PBE+D3(BJ) run on tin platinum selenide (SnPtSe4) (C2/m) finished: shortest Se–X distance (X in the first shell) = 2.523 Å, maximum first-shell bond length around selenium = 2.713 Å
DFT-LDA run on B2 VRu (Pm-3m), under biaxial strain of -2% in the (001) plane (remark: doubtful) finished: avg. in-plane stress (+ = tension) = -4.588 GPa
PBE+D3(BJ) run on W2Se3Te (P3m1), under biaxial strain of +2% in the (0001) plane finished: (0001) out-of-plane strain = -0.782 %
mBJ run on SnGeO2 (P4/nmm), +1.5% biaxial (001) strain at constant perpendicular cell length finished: computed direct gap Eg,dir = 2.520 eV
GFN1-xTB (tight binding) run on In2Ga2N3As (Pm), uniaxially strained by +1.5% along [100] finished: V/N = 17 A^3/atom
GFN1-xTB (tight binding) run on tin silicide (SnSi2) (I4/mmm) finished: ΔE relative to P3m1 = 24.80 meV/atom
HSE06 hybrid DFT run on GeF2 (germanium difluoride) (P42/mnm) finished: computed Eg = 4.1 eV
HSE06 hybrid DFT run on Fe2TeO6 (iron tellurate) (P42/mnm), in the ferromagnetic phase finished: magnetic moment = 0.2 μ_B/atom
DFT-LDA run on lanthanum bismuth iron oxide (LaBi2FeO6) (R3) finished: magnetic moment = 0.5 μ_B/atom
PBE0@PBE run on Si5Ge3 (P-43m), -2.4% biaxial strain in the (111) plane finished: computed direct gap Eg,dir = 1.399 eV
MACE-MPA-0 (machine-learned potential) run on Pt-Cu-Ni compound PtCuNi (F-43m) finished: wavenumber of the lowest-lying optical phonon at the Brillouin zone centre (negative if imaginary) = 135.1 cm-1
GFN1-xTB (tight binding) run on ruthenium cobalt nickel silicide (RuCo2NiSi8) (Cmmm), at 2.5 GPa finished: V/N = 14 A^3/atom